First-principles data

Zn5Cu4 in I4/mmm, at 4 GPa
functional: DFT-r2SCAN
remark: without LO-TO splitting
maximum zone-center phonon frequency (no LO-TO splitting): 215 1/cm

In2NiRh in Fm-3m, No. 225
functional: LDA (VWN)
density of electronic states g(E) within roughly 0.2 eV on either side of the Fermi level: 0.642 states/eV per atom
average vF: 5.335 10⁵ m/s

ScGaK2O4 in P2/m, No. 10
functional: DFT (LDA)
CBM effective mass: 0.38 m_0

Hf2ZnN in R-3m
functional: PET-OMat-S (machine-learned potential)
single-crystal elastic constant C44: 80.32 GPa
Hill-averaged Poisson ratio: 0.250
longitudinal acoustic velocity (polycrystalline average): 4.571 km s⁻¹
vt (polycrystal): 2.638 km s⁻¹
Debye characteristic temperature from elastic data: 348.8 K

Ga4SiO8 in C2/m, +4.5% biaxial strain in the (001) plane, other dimensions held
functional: DFT-PBEsol
lowest zone-center optical phonon frequency (negative if imaginary): 56.37 1/cm
average ε∞: 4.013
long-wavelength index of refraction (isotropic average): 2.003

Ge3HfO8 in C2/m
functional: PET-OMAD-S (machine-learned potential)
average volume per atom: 10 A^3/atom

ZnRh2Cu in I-4m2, No. 119, at the lattice parameters of IrRh2Zn
functional: DFT-HSE06
net spin moment: 0.3 μB per atom

Ba3B2Hf3O12 in P-62m, No. 189
functional: DFT-r2SCAN
remark: doubtful
reciprocal of the direction-averaged inverse hole effective mass: 2.736 m_0